HSE06 run on GaHf2Nb, (110) film, ca. 7 Å thick, outermost gallium exchanged for zinc (remark: doubtful) finished: electronic DOS in a window of about ±0.2 eV centered on the Fermi energy = 0.765 states/eV per atom
PBEsol run on HfPd6Sc (#123), substitutional Co on the Pd site (next to 8 Pd and 4 Sc), 1 out of 24 (remark: doubtful) finished: electronic DOS in a window of about ±0.4 eV centered on the Fermi energy = 0.383 states/eV per atom
PBEsol run on Li2S3Te (#14), (010) surface plane, thickness t = 5.7 Å finished: IP = 4.95 eV
r2SCAN+rVV10 run on Zr3Ti3NbN7 (Cm), H substituting for N (site 1 of 7), 1 in 21 finished: energy of substitution = 2.92 eV
SevenNet-0 (machine-learned potential) run on F6NaRe (#225) finished: longitudinal sound velocity v_l (polycrystalline) = 3.307 km/s, transverse wave speed c_T in a polycrystalline solid = 1.624 km/s, elastic-constant Debye temperature T_D = 202.6 K
optB86b-vdW run on TaW3 (#71), (010) surface plane, thickness t = 9.0 Å (remark: doubtful: it includes the strain energy of another functional's geometry) finished: surface energy γ = 3.47 J/m2
PBEsol run on As2TiZr (#164) finished: electronic DOS in a window of about ±0.2 eV centered on the Fermi energy = 0.371 states/eV per atom, VRH shear modulus G = 73.74 GPa, Young's modulus (Voigt–Reuss–Hill average) = 185.9 GPa, c11 = 190.7 GPa, c12 = 87.24 GPa, c13 = 98.90 GPa
r2SCAN run on Al4ZrTi2O12 (R-3) finished: hole effective mass (harmonic mean over directions) = 1.648 m_e, mixing energy relative to Al4Ti3O12 and Al4Zr3O12 in the R-3 structure = -30.41 meV/atom
PBEsol run on In2Ga5P7 (Cm), Sn substituting for In (site 2 of 2), 1 in 4 (remark: doubtful: it relaxed to a cell whose proportions differ from the given one's by over 8%) finished: theoretical maximum gap around the Fermi energy = 1.087 eV, theoretical energy gap between occupied and unoccupied states = 0.000 eV
HSE06 run on matlockite-type ClGdO finished: maximum spin magnetic moment on a single atom = 6.847 Bohr magnetons
r2SCAN+SOC run on B6MoZr2 (#191), (10-10) surface plane, thickness t = 4.6 Å finished: workfunction = 4.13 eV
LAK run on HfO8SiTi2 (#35), neutral antisite Ti on the Hf sublattice, 48-atom supercell, elemental reference states (remark: doubtful: it includes the strain energy of another functional's geometry) finished: formation energy = 1.10 eV